rVV10 run on SrPb2O2Cl2 (C2/m), ultrathin sheet, layer count 3 finished: ionization energy = 6.03 eV
LDA run on AgInZrTe3 (P21/m), (010) surface, d_slab = 4.1 Å finished: ionization energy = 5.57 eV
HISS run on ordered Hf0.5Zr0.5S0.5Se1.5, ultrathin sheet (remark: doubtful) finished: ionization energy = 6.72 eV
HISS run on Tl2PdClBr3 (Amm2), (010) surface, d_slab = 20.2 Å finished: ionization energy = 6.14 eV